[r²SCAN + spin-orbit coupling] As₂CaHfO₈ (C2/m, #12): r2SCAN E_g w/ SOC = 4.17 eV
[r²SCAN + spin-orbit coupling] β-hafnium molybdate: r2SCAN E_g w/ SOC = 3.32 eV
[r²SCAN + spin-orbit coupling] germanium disulphide (Ibam, #72): r2SCAN E_g w/ SOC = 2.20 eV; vs experimental value: GeS2 (amorphous, glass): optical gap 3.2 eV (approximate)
[r²SCAN + spin-orbit coupling] C₁₅H₈FNO₂ (P1̄, #2): r2SCAN E_g w/ SOC = 2.58 eV